Calculated properties

When a surface Ni atom (bonded to 4 Si, and to C of the adsorbate; 0.3 Å above the adsorbate-free surface's top heavy atom) beside reacted Ni(CO)4 (split into C3NiO3 (on Ni and Si) and CO (on Ni)) on bare NiSi(010), in the setting Pnma, whose b is the shortest axis (coverage 0.89 per nm²) is calculated with r2SCAN ΔSCF on r2SCAN+rVV10 geometries (remark: its lab check passed, but had no case like this; the thin slab distorts; the surface is metastable, as it has a lower form; its calibration, in a metal, may not carry over; other products may be lower), the Ni 2p3/2 binding energy (referenced to the Fermi level, calibrated to one measured line) is 853.66 eV.

When a surface Ni atom (bonded to 6 Al and 4 Ni, and to Ti of the adsorbate; 0.1 Å below the adsorbate-free surface's top heavy atom; one of 2 alike) beside intact adsorbed Ti(NMe2)4 on pristine NiAl (110) facet (θ = 1.08 nm⁻²) is calculated with r2SCAN ΔSCF on r2SCAN+rVV10 geometries (remark: its lab check passed, but had no case like this), the Ni 2p3/2 binding energy (referenced to the Fermi level, calibrated to one measured line) is 852.68 eV, the Ni 2p3/2 BE shift from the substrate signal is -0.19 eV, the initial-state contribution to the Ni 2p3/2 core-level shift relative to the substrate peak is -0.18 eV and the screening component of the substrate-referenced nickel 2p3/2 binding-energy shift is -0.01 eV.